First-principles data

At the r²SCAN level, the Σ77 (645)[11-2] symmetric tilt grain boundary in fcc Al (remark: not checked against measurements) shows a work of separation to the crystal's plain, relaxed faces of 1.45 J/m² and a work of cleaving the perfect crystal on the boundary's planes of 2.03 J/m².
At the r²SCAN level, the Σ3 (112)[1-10] symmetric tilt grain boundary in fcc Ag (remark: not checked against measurements; a lower structure may exist; may depend on the cell's size) shows a work of separation to the crystal's plain, relaxed faces of 1.71 J/m².
According to r²SCAN, the Σ55 (756)[11-2] symmetric tilt grain boundary in fcc Ir (remark: not checked against measurements) has a work of separation to the crystal's plain, relaxed faces of 4.01 J/m² and a work of cleaving the perfect crystal on the boundary's planes of 5.57 J/m².
According to r²SCAN, the Σ3 (771)/(113)[1-10] asymmetric tilt grain boundary in rock-salt TiN (remark: not checked against measurements) has a work of separation to the crystal's plain, relaxed faces of 4.02 J/m² and a work of cleaving the perfect crystal on the boundary's planes of 5.64 J/m².
At the r²SCAN level, the (110) twin boundary in B20 CoSi (remark: not checked against measurements; r2SCAN probably overstates its magnetism; a lower structure may exist) shows a work of separation to the crystal's plain, relaxed faces of 3.20 J/m².
At the r²SCAN level, the Σ97 (5 5 12)[1-10] symmetric tilt grain boundary in bcc W (remark: not checked against measurements) shows a work of separation to the crystal's plain, relaxed faces of 5.61 J/m² and a work of cleaving the perfect crystal on the boundary's planes of 7.76 J/m².
According to r²SCAN, the Σ99 (771)[1-10] symmetric tilt grain boundary in fcc Au (remark: not checked against measurements; a lower structure may exist; may depend on the cell's size) has a work of separation to the crystal's plain, relaxed faces of 1.87 J/m².
At the r²SCAN level, the Σ9 (111)/(-1-15)[1-10] asymmetric tilt grain boundary in bcc Ta (remark: not checked against measurements; may depend on the cell's size) shows a work of separation to the crystal's plain, relaxed faces of 4.43 J/m².
According to r²SCAN, a Σ = 13 (431) symmetrical tilt boundary about [-111] in b.c.c. iron (remark: not checked against measurements; r2SCAN probably overstates its magnetism) has a work of separation to the crystal's plain, relaxed faces of 3.92 J/m².
According to r²SCAN, the (50-52) twin boundary of WC-structured MoP (remark: not checked against measurements; a lower structure may exist; may depend on the cell's size) has a work of separation to the crystal's plain, relaxed faces of 2.82 J/m².
According to r²SCAN, the (501)[010] symmetrical tilt grain boundary in C11b WSi2 (remark: not checked against measurements) has a work of separation to the crystal's plain, relaxed faces of 4.01 J/m² and a work of cleaving the perfect crystal on the boundary's planes of 5.58 J/m².
At the r²SCAN level, (20-25)[1-210] symmetric tilt grain boundary in hcp Zr (remark: not checked against measurements; r2SCAN puts another bulk phase lower; may depend on the cell's size) shows a work of separation to the crystal's plain, relaxed faces of 3.15 J/m².
According to r²SCAN, the Σ13 (320)[001] symmetric tilt grain boundary in rutile TiO2 (remark: not checked against measurements; may depend on the cell's size) has a work of separation to the crystal's plain, relaxed faces of 1.50 J/m².
At the r²SCAN level, the Σ15 (5-12)[11-2] symmetric tilt grain boundary in diamond-cubic Ge (remark: not checked against measurements; may depend on the cell's size) shows a work of separation to the crystal's plain, relaxed faces of 1.64 J/m².
At the r²SCAN level, the (31-42) twin boundary in hcp Hf (remark: not checked against measurements; may depend on the cell's size; the boundary is a wide layer) shows a work of separation to the crystal's plain, relaxed faces of 3.20 J/m².
According to r²SCAN, the Σ17 [1-10] symmetric tilt grain boundary on the (223) plane of diamond-type Si (remark: not checked against measurements; a lower structure may exist; may depend on the cell's size) has a work of separation to the crystal's plain, relaxed faces of 2.54 J/m².
At the r²SCAN level, the (31-42) twin boundary in hcp Os (remark: not checked against measurements) shows a work of separation to the crystal's plain, relaxed faces of 5.64 J/m² and a work of cleaving the perfect crystal on the boundary's planes of 8.23 J/m².
At the r²SCAN level, the Σ19 (32-50) twin boundary in WC-type WC (remark: not checked against measurements) shows a work of separation to the crystal's plain, relaxed faces of 4.51 J/m² and a work of cleaving the perfect crystal on the boundary's planes of 8.20 J/m².
At the r²SCAN level, the (401) TB in β-Ga2O3 (remark: not checked against measurements) shows a work of separation to the crystal's plain, relaxed faces of 2.04 J/m² and a work of cleaving the perfect crystal on the boundary's planes of 3.04 J/m².
At the r²SCAN level, (40-45)[1-210] symmetric tilt grain boundary in hcp Ru (remark: not checked against measurements) shows a work of separation to the crystal's plain, relaxed faces of 4.78 J/m² and a work of cleaving the perfect crystal on the boundary's planes of 6.55 J/m².
According to r²SCAN, the (-121) twin boundary in monoclinic HfO2 (remark: not checked against measurements) has a work of separation to the crystal's plain, relaxed faces of 2.32 J/m² and a work of cleaving the perfect crystal on the boundary's planes of 3.91 J/m².